Relaxed structures from a DFT study of Cd on Zn's site at the Zn core of the 30° Shockley partial in ZnTe (F-43m)

They can include metastable forms and reference structures, such as a clean host or a free molecule. Learned potentials proposed many of the starting structures, and made any amorphous part.

The defect in the dipole's cell (CdTe288Zn287, charge -2), relaxed in r2SCAN:
576
Lattice="23.1802 -21.2111 1.0321 21.8721 21.2111 -1.1864 0 0 17.2967" pbc="T T T"
Te 11.876 10.111 -0.567
Zn 29.392 11.075 -0.528
Te 29.389 13.699 -0.488
Te 16.928 6.584 -0.39
Te 24.456 6.619 -0.36
Zn 19.425 7.47 -0.356
Zn 26.939 7.519 -0.433
Te 19.412 10.123 -0.378
Te 26.909 10.159 -0.436
Zn 14.386 10.982 -0.442
Zn 21.909 11.016 -0.378
Te 14.421 13.645 -0.422
Zn 24.421 14.568 -0.381
Zn 24.531 3.974 -0.292
Te 21.923 13.665 -0.346
Zn 16.93 14.529 -0.348
Te 24.462 17.211 -0.302
Zn 19.51 18.087 -0.243
Zn 22.228 0.437 -0.085
Zn 14.731 0.342 -0.004
Zn 19.893 -3.097 0.104
Zn 27.406 -3.089 0.132
Te 17.42 -3.986 0.171
Te 15.004 -7.519 0.357
Zn 32.588 -6.62 0.386
Te 32.661 -3.95 0.365
Zn 12.471 -3.08 0.355
Zn 10.015 -6.628 0.593
Te 9.999 -4.022 0.645
Zn 35.178 -3.142 0.706
Te 40.178 -4.028 0.776
Zn 5.09 -3.085 0.815
Te 42.856 -0.467 0.937
Te 5.182 -0.437 0.936
Te 35.4 -0.461 1.026
Zn 40.398 0.445 1.01
Zn 2.736 0.461 1.041
Te 40.556 3.094 1.204
Zn 5.513 3.976 1.283
Zn 35.691 4.074 1.339
Te 35.67 6.695 1.411
Zn 33.176 0.72 1.489
Zn 8.105 7.471 1.485
Te 10.687 2.974 1.567
Te 33.178 3.28 1.566
Zn 30.663 7.58 1.594
Te 30.648 10.205 1.618
Zn 13.17 3.898 1.718
Te 13.152 6.571 1.672
Te 28.192 6.657 1.733
Te 15.652 10.113 1.731
Zn 25.657 11.04 1.732
Zn 28.153 14.588 1.688
Zn 28.239 4.021 1.784
Te 20.699 6.605 1.814
Zn 15.653 7.451 1.76
Zn 23.189 7.495 1.798
Te 23.165 10.141 1.781
Zn 18.154 10.997 1.782
Te 18.179 13.651 1.813
Te 25.66 13.681 1.768
Zn 20.682 14.546 1.825
Te 18.282 3.07 1.872
Te 25.785 3.09 1.883
Zn 20.765 3.956 1.889
Te 20.737 17.195 1.908
Zn 23.24 18.106 1.876
Te 30.957 -0.444 2.018
Zn 11.168 0.301 1.983
Zn 25.979 0.448 2.037
Te 23.505 -0.449 2.086
Zn 18.49 0.427 2.088
Te 16.044 -0.474 2.164
Te 26.152 -18.1 2.293
Zn 21.182 -17.214 2.328
Te 21.162 -3.979 2.277
Te 28.739 -3.959 2.317
Zn 16.161 -3.109 2.336
Zn 23.643 -3.094 2.262
Te 21.251 -14.567 2.401
Te 28.752 -14.574 2.408
Zn 23.755 -13.68 2.38
Te 23.776 -11.027 2.4
Zn 18.775 -10.146 2.438
Zn 26.282 -10.149 2.416
Te 18.747 -7.507 2.414
Te 26.273 -7.493 2.376
Zn 21.235 -6.623 2.363
Zn 28.782 -6.622 2.424
Zn 31.258 -3.1 2.4
Zn 16.297 -13.661 2.485
Te 31.301 -11.066 2.505
Te 16.284 -11.028 2.519
Zn 13.752 -6.65 2.534
Te 13.711 -4.033 2.485
Zn 33.815 -10.201 2.618
Te 33.837 -7.528 2.575
Zn 11.279 -10.15 2.682
Te 11.264 -7.529 2.727
Zn 36.354 -6.676 2.768
Te 36.425 -4.01 2.873
Zn 8.807 -3.098 2.851
Zn 38.95 -3.13 2.948
Te 6.305 -3.993 2.951
Te 8.86 -0.473 3.087
Te 39.104 -0.468 3.145
Zn 6.44 0.484 3.091
Zn 44.085 0.452 3.111
Te 1.491 -0.449 3.194
Zn 36.658 0.488 3.214
Te 6.776 3.113 3.449
Zn 39.343 4 3.38
Te 36.841 3.119 3.493
Zn 9.365 3.922 3.641
Zn 34.424 7.562 3.598
Te 9.352 6.592 3.671
Te 31.919 6.722 3.746
Zn 31.897 4.107 3.753
Zn 11.875 7.436 3.819
Te 11.886 10.114 3.769
Zn 29.391 11.075 3.791
Te 29.388 13.7 3.835
Te 14.506 3.047 3.935
Te 16.934 6.59 3.938
Zn 26.93 7.528 3.897
Te 19.415 10.124 3.947
Te 26.906 10.165 3.888
Zn 14.392 10.993 3.886
Zn 21.912 11.016 3.948
Te 14.422 13.657 3.908
Zn 24.424 14.567 3.943
Te 29.485 3.121 3.955
Zn 16.994 3.936 4.018
Zn 24.516 3.976 4.033
Te 24.451 6.62 3.962
Zn 19.43 7.472 3.973
Te 21.927 13.663 3.979
Zn 16.932 14.534 3.977
Te 24.466 17.21 4.019
Te 22.042 3.08 4.065
Zn 19.509 18.092 4.083
Te 27.231 -0.449 4.227
Zn 22.225 0.438 4.223
Zn 29.679 0.493 4.163
Te 12.353 -0.499 4.312
Te 19.764 -0.458 4.259
Zn 14.786 0.421 4.316
Te 24.936 -3.973 4.434
Zn 19.895 -3.1 4.429
Te 22.406 -18.108 4.483
Zn 24.921 -17.213 4.465
Te 24.997 -14.56 4.539
Te 22.5 -7.501 4.529
Zn 24.998 -6.623 4.528
Te 17.427 -3.995 4.498
Zn 27.437 -3.097 4.454
Te 17.513 -14.568 4.638
Zn 20.01 -13.68 4.571
Zn 27.516 -13.689 4.573
Te 20.022 -11.034 4.595
Te 27.539 -11.028 4.585
Zn 22.519 -10.15 4.561
Te 30.061 -7.494 4.608
Zn 17.486 -6.631 4.579
Te 32.591 -3.914 4.612
Zn 12.452 -3.108 4.637
Zn 15.031 -10.158 4.695
Zn 30.059 -10.169 4.661
Te 15.007 -7.53 4.686
Zn 32.573 -6.6 4.7
Te 12.533 -11.023 4.828
Zn 10.019 -6.646 4.912
Te 10 -4.032 4.984
Zn 35.13 -3.124 5.019
Te 40.178 -4.022 5.105
Zn 5.095 -3.087 5.133
Te 5.194 -0.439 5.245
Te 42.817 -0.461 5.254
Zn 40.345 0.444 5.331
Te 35.371 -0.453 5.362
Zn 10.044 0.302 5.409
Zn 2.75 0.463 5.358
Te 40.542 3.092 5.532
Zn 5.532 3.974 5.624
Zn 35.681 4.07 5.694
Te 35.666 6.692 5.745
Te 10.584 2.967 5.809
Zn 8.116 7.455 5.843
Zn 33.159 0.728 5.898
Te 33.165 3.288 5.913
Zn 30.654 7.585 5.922
Te 30.645 10.209 5.937
Te 13.129 6.515 6
Te 28.187 6.649 6.049
Zn 28.145 14.582 6.014
Zn 13.135 3.813 6.053
Zn 28.228 4.011 6.121
Te 20.703 6.603 6.141
Zn 15.629 7.426 6.086
Zn 23.192 7.491 6.127
Te 15.646 10.095 6.053
Te 23.165 10.137 6.108
Zn 18.148 10.988 6.107
Zn 25.655 11.037 6.061
Te 18.18 13.644 6.134
Te 25.654 13.675 6.095
Zn 20.682 14.543 6.147
Te 18.291 3.069 6.203
Te 25.77 3.088 6.201
Zn 20.773 3.955 6.22
Te 20.745 17.194 6.226
Zn 23.248 18.107 6.198
Te 23.472 -0.457 6.401
Te 30.937 -0.446 6.358
Zn 18.5 0.425 6.406
Zn 25.933 0.445 6.36
Te 16.052 -0.468 6.481
Te 26.165 -18.1 6.618
Te 21.165 -3.983 6.599
Te 28.73 -3.962 6.649
Zn 16.147 -3.108 6.646
Zn 23.65 -3.1 6.579
Zn 21.171 -17.216 6.653
Te 21.244 -14.568 6.725
Te 28.759 -14.576 6.739
Zn 23.749 -13.681 6.703
Te 23.772 -11.029 6.723
Zn 26.279 -10.15 6.74
Te 18.745 -7.509 6.74
Te 26.269 -7.495 6.701
Zn 21.233 -6.626 6.687
Zn 31.25 -3.108 6.718
Zn 16.293 -13.664 6.818
Te 31.305 -11.075 6.842
Te 16.283 -11.031 6.847
Zn 18.774 -10.148 6.764
Zn 13.748 -6.634 6.849
Zn 28.778 -6.623 6.753
Te 13.695 -4.016 6.801
Zn 33.809 -10.183 6.94
Te 33.827 -7.508 6.888
Zn 11.277 -10.147 7.009
Te 11.263 -7.525 7.054
Zn 36.343 -6.651 7.093
Te 36.391 -3.988 7.19
Zn 8.767 -3.061 7.155
Te 6.287 -4.005 7.277
Zn 38.923 -3.121 7.265
Zn 6.482 0.396 7.414
Zn 44.085 0.451 7.416
Te 8.874 -0.507 7.547
Te 39.073 -0.464 7.472
Te 1.496 -0.448 7.506
Zn 36.607 0.466 7.638
Zn 39.317 3.995 7.71
Te 6.762 3.06 7.786
Te 36.824 3.113 7.84
Zn 34.415 7.561 7.935
Zn 9.352 3.792 7.987
Te 9.361 6.512 8.014
Zn 31.889 4.121 8.121
Te 31.906 6.738 8.066
Zn 11.863 7.426 8.134
Te 11.881 10.106 8.082
Zn 29.391 11.074 8.116
Zn 26.936 7.519 8.226
Te 26.908 10.159 8.212
Zn 14.388 10.989 8.201
Te 14.422 13.652 8.216
Te 29.388 13.698 8.157
Te 14.491 3.008 8.265
Te 29.47 3.123 8.272
Zn 16.969 3.923 8.335
Te 16.93 6.582 8.26
Te 24.454 6.616 8.289
Zn 19.427 7.469 8.296
Te 19.414 10.122 8.272
Zn 21.911 11.015 8.273
Te 21.924 13.664 8.304
Zn 16.931 14.534 8.293
Zn 24.421 14.567 8.269
Te 24.464 17.21 8.347
Te 22.05 3.078 8.396
Zn 24.527 3.97 8.37
Zn 19.511 18.091 8.395
Te 12.337 -0.551 8.507
Te 27.17 -0.456 8.532
Zn 29.612 0.49 8.477
Te 19.759 -0.457 8.588
Zn 14.734 0.341 8.646
Zn 22.224 0.434 8.559
Zn 19.888 -3.099 8.747
Te 22.404 -18.11 8.802
Zn 24.919 -17.214 8.782
Te 17.416 -3.988 8.816
Te 24.923 -3.981 8.756
Zn 27.42 -3.098 8.786
Te 24.993 -14.561 8.861
Zn 20.004 -13.684 8.897
Zn 27.51 -13.685 8.893
Te 20.019 -11.038 8.92
Te 27.537 -11.026 8.908
Zn 22.516 -10.155 8.886
Te 22.495 -7.508 8.853
Te 30.06 -7.486 8.932
Zn 17.481 -6.625 8.903
Zn 24.992 -6.629 8.853
Te 32.6 -3.9 8.908
Te 17.509 -14.572 8.966
Zn 15.027 -10.151 9.019
Zn 30.054 -10.153 8.98
Te 15.001 -7.522 9.005
Zn 32.571 -6.574 9.019
Zn 12.471 -3.08 9.004
Te 12.532 -11.022 9.152
Zn 10.015 -6.629 9.24
Te 9.999 -4.022 9.294
Te 40.183 -4.025 9.406
Zn 35.145 -3.015 9.352
Zn 5.092 -3.086 9.464
Te 42.836 -0.463 9.562
Te 5.183 -0.438 9.584
Zn 40.369 0.441 9.629
Te 35.221 -0.388 9.716
Zn 2.737 0.461 9.686
Te 40.543 3.09 9.85
Zn 5.514 3.977 9.931
Zn 35.599 4.054 10.035
Te 35.66 6.685 10.073
Zn 8.106 7.474 10.133
Te 10.688 2.974 10.216
Te 33.128 3.237 10.21
Te 13.152 6.571 10.322
Zn 30.656 7.591 10.251
Te 30.645 10.214 10.262
Zn 28.155 14.586 10.337
Zn 13.171 3.898 10.368
Te 28.194 6.644 10.377
Zn 15.654 7.453 10.407
Te 15.651 10.115 10.375
Te 23.167 10.139 10.432
Zn 18.153 11 10.43
Zn 25.659 11.039 10.384
Te 25.661 13.68 10.418
Te 18.285 3.069 10.523
Te 25.79 3.086 10.536
Zn 20.77 3.953 10.544
Zn 28.259 4 10.468
Te 20.702 6.603 10.466
Zn 23.194 7.492 10.452
Te 18.177 13.654 10.458
Zn 20.679 14.549 10.471
Zn 23.237 18.107 10.523
Te 30.828 -0.452 10.6
Zn 11.169 0.301 10.632
Te 20.734 17.198 10.551
Te 23.485 -0.454 10.734
Zn 18.497 0.426 10.74
Zn 25.956 0.442 10.705
Te 16.049 -0.474 10.815
Te 26.153 -18.101 10.941
Te 21.153 -3.984 10.917
Zn 23.633 -3.099 10.895
Zn 21.167 -17.219 10.974
Te 21.245 -14.571 11.048
Zn 23.749 -13.686 11.028
Te 23.769 -11.035 11.048
Te 26.26 -7.507 11.026
Zn 21.229 -6.627 11.01
Te 28.708 -3.981 10.971
Zn 16.163 -3.109 10.985
Zn 31.205 -3.051 10.969
Te 28.753 -14.573 11.056
Zn 16.279 -13.666 11.143
Zn 26.275 -10.158 11.066
Zn 18.77 -10.15 11.087
Te 18.742 -7.51 11.061
Zn 28.765 -6.631 11.078
Te 13.712 -4.031 11.133
Te 31.303 -11.064 11.153
Te 16.28 -11.032 11.169
Te 33.836 -7.516 11.194
Zn 13.752 -6.649 11.183
Zn 33.126 0.73 11.16
Zn 33.813 -10.187 11.254
Zn 11.278 -10.147 11.333
Te 11.264 -7.526 11.374
Zn 36.351 -6.653 11.402
Te 36.437 -3.999 11.472
Zn 8.807 -3.098 11.499
Te 6.305 -3.995 11.601
Zn 38.954 -3.12 11.576
Te 8.86 -0.473 11.735
Zn 6.439 0.484 11.739
Zn 44.076 0.45 11.741
Te 39.134 -0.471 11.773
Te 1.485 -0.448 11.834
Zn 36.641 0.383 11.862
Zn 39.291 3.981 12.023
Te 6.775 3.113 12.097
Te 36.819 3.067 12.137
Zn 34.414 7.575 12.25
Zn 9.365 3.924 12.289
Te 9.352 6.593 12.32
Zn 31.975 4.145 12.409
Te 31.91 6.762 12.398
Te 11.883 10.122 12.411
Zn 29.394 11.074 12.443
Zn 11.873 7.444 12.465
Zn 26.941 7.52 12.545
Te 26.91 10.16 12.537
Zn 14.389 10.997 12.528
Te 14.418 13.658 12.543
Te 29.389 13.7 12.485
Te 14.507 3.049 12.585
Te 29.535 3.113 12.595
Te 16.934 6.592 12.586
Te 24.458 6.617 12.613
Zn 19.43 7.475 12.621
Te 19.414 10.127 12.595
Zn 21.911 11.018 12.596
Te 21.923 13.666 12.626
Zn 16.927 14.537 12.622
Zn 24.421 14.568 12.591
Te 22.051 3.079 12.719
Zn 16.995 3.937 12.667
Zn 24.53 3.969 12.689
Te 24.462 17.211 12.667
Zn 19.505 18.091 12.727
Zn 29.679 0.444 12.802
Te 19.77 -0.457 12.914
Te 27.203 -0.446 12.887
Zn 22.234 0.436 12.886
Te 12.354 -0.497 12.961
Zn 14.787 0.422 12.965
Te 22.402 -18.11 13.125
Zn 24.918 -17.215 13.11
Te 17.43 -3.993 13.147
Te 24.897 -3.984 13.072
Te 32.672 -3.903 13.114
Zn 19.899 -3.099 13.076
Zn 27.383 -3.087 13.081
Te 24.996 -14.562 13.186
Zn 20 -13.689 13.218
Zn 27.516 -13.689 13.22
Te 20.016 -11.041 13.243
Te 27.541 -11.029 13.233
Zn 22.511 -10.157 13.209
Te 22.488 -7.51 13.177
Zn 17.488 -6.628 13.228
Zn 24.985 -6.631 13.175
Te 17.508 -14.58 13.284
Zn 15.033 -10.151 13.344
Zn 30.061 -10.158 13.308
Te 15.01 -7.524 13.334
Te 30.069 -7.486 13.253
Zn 32.583 -6.561 13.315
Zn 12.454 -3.107 13.286
Te 12.537 -11.009 13.477
Zn 33.247 0.764 13.513
Zn 10.02 -6.644 13.56
Te 10.001 -4.03 13.632
Zn 35.203 -3.087 13.637
Te 40.176 -4.022 13.743
Zn 5.091 -3.088 13.782
Te 42.838 -0.463 13.897
Te 5.189 -0.44 13.892
Zn 40.367 0.438 13.955
Zn 2.742 0.462 14.003
Te 35.515 -0.491 14.088
Zn 10.044 0.303 14.057
Te 40.54 3.089 14.165
Zn 5.529 3.973 14.271
Zn 35.65 4.076 14.307
Te 35.68 6.702 14.383
Te 10.584 2.967 14.457
Te 33.197 3.247 14.543
Zn 8.115 7.457 14.491
Te 13.126 6.52 14.646
Zn 30.66 7.592 14.574
Te 30.647 10.216 14.594
Zn 13.133 3.817 14.7
Zn 28.268 3.997 14.732
Te 28.197 6.644 14.7
Zn 15.627 7.43 14.732
Te 15.642 10.099 14.699
Zn 25.657 11.036 14.707
Te 25.654 13.675 14.742
Zn 28.145 14.581 14.664
Te 20.705 6.605 14.789
Zn 23.195 7.492 14.772
Te 23.165 10.139 14.755
Zn 18.145 10.991 14.754
Te 18.175 13.648 14.782
Zn 20.677 14.545 14.796
Zn 23.242 18.107 14.847
Te 18.293 3.07 14.852
Te 25.796 3.09 14.857
Zn 20.775 3.955 14.867
Te 20.737 17.195 14.877
Te 31.102 -0.217 14.954
Zn 25.958 0.445 15.028
Te 16.053 -0.466 15.13
Te 23.49 -0.452 15.068
Zn 18.502 0.426 15.057
Te 21.163 -3.98 15.25
Zn 23.647 -3.096 15.228
Te 26.162 -18.1 15.264
Zn 21.164 -17.22 15.295
Zn 23.746 -13.687 15.35
Te 26.254 -7.512 15.347
Zn 21.234 -6.623 15.337
Te 28.619 -3.991 15.278
Zn 16.152 -3.106 15.296
Cd 31.257 -2.983 15.343
Te 21.243 -14.572 15.37
Te 28.758 -14.576 15.387
Te 23.766 -11.036 15.37
Zn 26.27 -10.162 15.386
Zn 18.777 -10.144 15.412
Te 18.747 -7.506 15.39
Zn 28.76 -6.635 15.388
Te 13.698 -4.013 15.45
Zn 16.297 -13.657 15.458
Te 31.305 -11.073 15.488
Te 16.289 -11.025 15.494
Te 33.824 -7.497 15.522
Zn 13.75 -6.631 15.497
Zn 33.807 -10.172 15.581
Zn 11.279 -10.14 15.656
Te 11.265 -7.519 15.704
Zn 36.35 -6.673 15.74
Te 36.417 -4.02 15.827
Zn 8.766 -3.06 15.803
Te 6.286 -4.006 15.925
Zn 38.938 -3.131 15.915
Te 39.173 -0.478 16.139
Zn 6.478 0.396 16.061
Zn 44.085 0.45 16.069
Te 8.871 -0.506 16.194
Te 1.496 -0.448 16.158
Zn 36.736 0.478 16.199
Zn 39.34 3.999 16.349
Te 6.76 3.06 16.434
Te 36.852 3.118 16.453
Zn 9.35 3.792 16.634
Zn 34.424 7.567 16.557
Zn 31.93 4.108 16.67
Te 9.36 6.512 16.661
Te 31.922 6.73 16.719
Zn 11.861 7.43 16.781
Te 14.49 3.01 16.911
Te 29.498 3.15 16.933
Te 22.053 3.08 17.043
Zn 16.967 3.925 16.981
Zn 29.709 0.514 17.054
Te 12.335 -0.551 17.154
Te 19.762 -0.454 17.241
Te 27.256 -0.441 17.196
Te 22.402 -18.109 17.447
Zn 24.917 -17.215 17.43
Te 24.915 -3.973 17.416
Te 24.993 -14.562 17.508
Zn 20.013 -13.681 17.543
Zn 27.51 -13.686 17.542
Zn 22.52 -10.151 17.534
Te 22.499 -7.503 17.503
Zn 24.996 -6.624 17.5
Te 17.52 -14.568 17.608
Te 20.024 -11.035 17.568
Te 27.537 -11.026 17.556
Zn 30.053 -10.152 17.627
Te 30.062 -7.483 17.573
Zn 17.484 -6.622 17.552
Zn 15.031 -10.148 17.664
Te 12.536 -11.017 17.798
